Computed values

* Si(100)-(2×1) with the dangling bond of each dimer atom saturated by H, band of the Si-H stretch of SiH bonded to three Si (one mode per cell) at the reacting site before the step Si-H* + HfCl4 → Si-Cl* + HfHCl3, 1.2 nm² cell: DFT (PBEsol) vibrational frequency in the harmonic approximation 2095 cm^-1
* gas-phase dissociative ionization e⁻ + SiCl(OEt) → Si(OEt) + Cl⁺ + 2 e⁻: ωB97M-V//ωB97X-D3(BJ) (remark: not checked against measurements) thermodynamic threshold energy at 0 K 17.74 eV
* Sn(NMe2)4 adsorbed on bare Mo(110), coverage 0.89 per nm², reacted: split into SnC4H12N2 (on Mo) and 2 × C2H6N (on Mo), 2 Sn-N bonds opened: vdW-DF2 (remark: the same calculation in r2SCAN+rVV10 missed its lab check; other products may be lower) adsorption energy with surface reaction, referenced to the gas-phase molecule (exothermic negative) -4.60 eV
* amorphous InGaZnO4, In atom (bonded to 6 O; 3.81 Å from the defect) at an O vacancy holding one H (charge -1; as H on metal; the missing O was bonded to 3 In and 1 Ga; nearest metals In at 2.1 Å, In at 2.3 Å, Ga at 2.4 Å, In at 2.6 Å and Ga at 3.7 Å): DFT (r2SCAN) (remark: not checked against measurements; a learned potential made the glass; metals trap two of the electrons, and in HSE06 such forms are almost never as stable as charge +1; without the cell's charged background, about 0.2 eV higher per unit of positive charge; with the core hole its sign may differ) In 1s binding energy shift in the initial-state approximation, relative to the In mean in the pristine film -0.41 eV, In 1s binding energy shift in the initial-state approximation, relative to the same atom without the defect -0.12 eV
* gas-phase dissociative ionization e⁻ + BMe(OiPr) → BMe⁺ + OiPr + 2 e⁻: PBE0-D3(BJ)//ωB97X-D3(BJ) (remark: not checked against measurements) thermodynamic threshold energy at 0 K 13.42 eV
* aqueous-phase scission of the hafnium–oxygen bond in Hf(OH)2F-OHf(OH)3 (a molecular model for HfO2) by H3PO4, 3 further explicit waters, etchant at 1 mol/L, an alternative to the lowest path found, a path on which the metal first binds the new group: LC-ωPBE-D3(BJ)/SMD//B3LYP-D4 (remark: this method missed its lab check; the vibrations don't confirm a saddle; the metal has fewer neighbors than in many solids, so may react far more easily than its film; the metal may hold too few waters; ωB97M-V's barriers on metals are below measured ones; forms with a further bridge, which can be much lower, were left out) overall free-energy barrier ΔG‡ (25 °C, largest climb from the reactants or any earlier minimum) 71.1 kJ mol⁻¹
* the gas-phase dissociative ionization e⁻ + SeH(SH) → SeH + SH⁺ + 2 e⁻: PBE0-D3(BJ)//ωB97X-D3(BJ) (remark: not checked against measurements) thermodynamic threshold energy at 0 K 12.75 eV
* W_Ga with added H near the a-Al2O3/a-InGa3Zn2O8 interface, 0.6 Å into the amorphous InGa3Zn2O8 from interface 1: hybrid DFT (HSE06) (remark: one site in one model; includes a wider rearrangement of the stack; the passivant doesn't stay bonded at the defect; an unsure charge correction; not checked against measurements) energy change on passivation, atoms exchanged with H2 molecules, Fermi level at midgap of amorphous InGa3Zn2O8 (negative if exothermic) -3.56 eV
* Ti(0001) with 0.8 F/nm² on the terrace, etch step *Ti + *F → TiF(g) (the Ti is an adatom, and takes F from the terrace), 1.19 nm² cell: transition-state theory on r²SCAN+rVV10 (remark: not checked against measurements; a higher saddle may lie on the way; r2SCAN+rVV10's magnetism here may be an artefact; the products lie above the transition state) log10 of the rate constant of the barrier-crossing step at 25 °C, with k in s⁻¹ 6.1, log10 of the rate constant of the barrier-crossing step at 250 °C, with k in s⁻¹ 8.9, log10 of the rate constant of the barrier-crossing step at 600 °C, with k in s⁻¹ 10.4
* gas-phase dissociation GaF3(OMe2) → GaF2(OMe2) + F: r²SCAN-D4//ωB97X-D3(BJ) (remark: not checked against measurements) bond dissociation energy at 0 K 5.50 eV
* amorphous In-Ga oxide (In:Ga = 3:1), O atom (bonded to 4 In; 3.51 Å from the defect) at an O vacancy (charge +2; the missing O was bonded to 3 In; nearest metals In at 2.2 Å, In at 2.3 Å, In at 2.3 Å, In at 3.6 Å and In at 3.6 Å): DFT (r2SCAN) (remark: such values missed their lab check; a learned potential made the glass) ¹⁷O quadrupolar coupling constant C_Q 1.48 MHz, electric field gradient asymmetry parameter 0.41
* clean C54-TiSi2(001) surface, reaction SiMe2(NMe2)2 → SiMe2(NMe2)* + NMe2* (with further changes of bonds; SiMe2(NMe2)2 = bis(dimethylamino)dimethylsilane), 1.57 nm² cell: optB88-vdW//r²SCAN+rVV10 (remark: not checked against measurements; other bonds change too; the slab has a lower form) ΔEr for forming the adsorbed products from the non-interacting reactants -1.91 eV
* In-site-doped InAs (F-43m) with 6.6×10²⁰ Ge atoms per cm³ (3.7% of that sublattice), periodic array of neutral dopants, at the undoped r2SCAN+rVV10 lattice, no spin-orbit coupling: DFT (r2SCAN) (remark: not checked against measurements; the doped cell's gap is inverted) change in VBM energy due to doping, with the host atom cores as reference -0.037 eV, retained spectral weight at the valence band maximum (VBM) 98 %, Ge character of the VBM 0.3 %, shift of the conduction band minimum on doping, referenced to the host atomic cores -0.243 eV, spectral weight PKm(k) of the conduction band edge state 82 %, Ge contribution to the conduction band minimum 6.6 %
* RhAl (space group Pm-3m), N trapped at a vacancy of Al, N next to 4 Al and 1 Rh, one Rh atom moved from its own site to a site of Al: DFT (r2SCAN) QTAIM atomic charge q(N) -2.15 e, nitrogen atomic volume V from Bader partitioning 12.9 Å^3
* gaseous VMe3⁺, quartet, rearranged, cation of: trimethylvanadium: ωB97X-D3(BJ) Hirshfeld charge of the vanadium atom 0.64 e, Hirshfeld atomic spin population of vanadium 2.88
* aqueous [MnCl4(H2O)2]⁻, octahedral, quintet: B3LYP-D4/C-PCM with 12 explicit outer waters average manganese–chlorine bond length 2.340 angstrom, Mn–water bond distance (avg.) 2.274 angstrom, H-bond count with outer waters (solute as donor) 4, hydrogen-bond number NHB (donor: outer waters, acceptor: solute) 9
* wurtzite AlN with compensating vacancies on 2.08% of the cation sites and compensating vacancies on 2.08% of the N sites, stress-free, Al47N47 cell, single domain: r²SCAN+rVV10 piezoelectric coefficient e33 1.57 C/m², piezoelectric coefficient e31 -0.62 C/m², piezoelectric coefficient e15 -0.30 C/m², e31,f -1.10 C/m²
* charge-compensated Al/Gd co-doped polar orthorhombic ZrO2 (Pca2_1) with Al on 3.12% and Gd on 3.12% of cation sites and vacancies on 1.56% of O sites, stress-free, one quasi-random Zr30AlGdO63 cell, uniform polarization reversal through the tetragonal structure: DFT (PBEsol) (remark: the same calculation in r2SCAN+rVV10 missed its lab check; real films switch at far lower fields) intrinsic coercive field from max. dE/dP along the path, forward switching 7.7 MV/cm, ideal coercive field from the steepest point of the switching energy profile, backward 6.4 MV/cm
* gaseous B(NCO)3: PBE0-D3(BJ) dipole moment 0.00 D, orbital energy of the HOMO -9.19 eV, calculated HOMO-LUMO separation 7.24 eV, zero point energy 122.4 kJ mol⁻¹, standard entropy S° at 298 K 396 J/(mol K), harmonic frequency of the strongest IR band 2368 cm^-1
* amorphous In-Ga-Zn oxide (In:Ga:Zn = 1:4:1), O atom (bonded to 2 Ga and 1 Zn; 2.77 Å from the defect) at an O vacancy (charge 0; the missing O was bonded to 1 In and 2 Ga; nearest metals In at 1.1 Å, Ga at 1.5 Å, Ga at 3.2 Å, Ga at 3.3 Å and Ga at 3.4 Å): LAK on r²SCAN geometries (remark: such values missed their lab check; a learned potential made the glass; includes a lasting rearrangement of the glass) ¹⁷O quadrupolar coupling constant C_Q 5.60 MHz
* Pbca HfO2 doped with 3.12% Si on the cation sublattice plus 3.12% uncompensated vacancies on the O sublattice, stress-free, one quasi-random Hf31SiO62 cell: HSE06 on r²SCAN+rVV10 geometries (remark: not checked against measurements) highest occupied energy level vs. that of the polar Pca2_1 polymorph, aligned on the anions -0.48 eV, conduction band edge relative to that of the polar Pca21 phase, with levels aligned at the anions -0.19 eV
* gas-phase reaction Ti(OH)4 → Ti(OH)3 + OH: CCSD(T)//PBE0-D3(BJ) (remark: not checked against measurements) reaction enthalpy for bond cleavage at 298 K 440.4 kJ mol⁻¹
* clean MgO(100), reaction Mg(CH3COO)* + CH3COOH(g) → Mg(CH3COO)2* + H* (on O) at a top Mg atom (originally bonded to 5 O), 1.41 nm² cell: RPBE//r²SCAN+rVV10 (remark: not checked against measurements; a state may be metastable) ligand uptake energy (negative = exothermic) -0.08 eV
* amorphous Al2O3 with 7.2 OH per nm², reaction O-H* + CoCp2 → O-Co(C5H5)* + CpH (CoCp2 = bis(cyclopentadienyl)cobalt), 1.11 nm² cell: r²SCAN+rVV10 (remark: this method missed its lab check on barriers; a spin crossing wasn't calculated; one patch of a glass that a learned potential made; the slab has a lower form) activation barrier from the adsorbed state 1.23 eV, ETS relative to the separated reactants 0.36 eV
* the gas-phase dissociative electron attachment e⁻ + SiH3Et → SiH3⁻ + C2H5: r²SCAN-D4//ωB97X-D3(BJ) (remark: not checked against measurements) thermodynamic threshold energy at 0 K 1.96 eV
* gaseous ZrCpBr3, name: tribromo(cyclopentadienyl)zirconium: ωB97X-D3(BJ) minimum Zr–C distance between central atom and ligand 2.466 angstrom, max. central atom-ligand distance d(Zr-C) 2.478 angstrom, Zr–Br distance (center to ligand) 2.493 angstrom, minimum Br-Zr-Br angle 105 deg, largest angle subtended at Zr by two Br atoms 106 deg, smallest Br–Zr–Cp(centroid) angle 113 deg
* the gas-phase dissociative electron attachment e⁻ + PhOMe → Ph⁻ + OCH3, parent molecule: anisole: CCSD(T)//ωB97X-D3(BJ) (remark: not checked against measurements) thermodynamic threshold energy at 0 K 3.21 eV
* W2N (space group I41/amd), randomly placed Al atoms on W sites, 12.0 per 100 lattice sites, or 18% of the W sites: DFT (PBEsol) rms displacement u_rms of atoms from their lattice sites 0.08 angstrom, largest principal strain against the perfect crystal at equal volume (in any cell, uncertain by up to 2 points) 1.4 %
* gas-phase reaction Si(OtBu)4 + HF → SiF(OtBu)3 + tBuOH: PBE0-D3(BJ) (remark: not checked against measurements; the barrier from the reactants' complex may be much higher) single-step enthalpy of the transition state relative to separated reactants at 298 K 76.4 kJ mol⁻¹, entropy of the transition state relative to the separated reactants at 298 K and 1 bar, single step -148 J/(mol K)
* GaN (space group P6_3mc, hexagonal), inversion boundary (IDB* model) with (10-10) boundary plane, under 2% compressive biaxial strain in the plane: HSE06 on r²SCAN geometries (remark: not checked against measurements) planar fault energy 390 mJ/m²
* gas-phase ion-pair formation e⁻ + SiMe3(O2CH) → SiMe2(O2CH)⁺ + CH3⁻ + e⁻: CCSD(T)//ωB97X-D3(BJ) (remark: not checked against measurements) thermodynamic threshold energy at 0 K 9.63 eV
* one Mn atom on free-standing monolayer 1T-SnS2 with one S vacancy in the upper face: rev-vdW-DF2 on r²SCAN+rVV10 geometries (remark: not checked against measurements; assumes that the spin changes freely; a lower state that displaces an atom of the sheet isn't counted) through-plane migration barrier across the sheet from the deepest site 0.97 eV